Formula & System & Functional & Remark & In 3d5/2 core-level shift with respect to the substrate line [eV] \\
\hline
pristine surface of amorphous InGaZnO$_4$ & surface In atom (bonded to 3 O, and to F of the adsorbate; 0.7 Å below the adsorbate-free surface's top heavy atom) beside reacted NF3 (split into NO (with O from the slab, on O), F (on In and Zn) and 2 × F (on Ga)), surface concentration Γ = 0.86 nm⁻² & PBEsol ΔSCF on r2SCAN+rVV10 geometries & its lab check passed, but had no case like this; one small patch, and a learned potential made the glass; other products may be lower & 0.85 \\